CaTaAs2 (R-3m), Si substituting for As, 1 in 14 by DFT-PBEsol → substitution energy 1.16 eV
rhombohedral AgCu3 (R-3m, #166), (11-20) face, 4.0 Å thick film by r²SCAN+D3(BJ)-ATM → work function 4.29 eV
monoclinic Ag4In5 (C2/m, #12) by DFT-r2SCAN → density of states within about 0.4 eV of the Fermi level 0.311 states/eV per atom
rhombohedral La6RhCo (R-3, #148), (11-20) face, 10.1 Å thick film by BEEF-vdW → work function 2.72 eV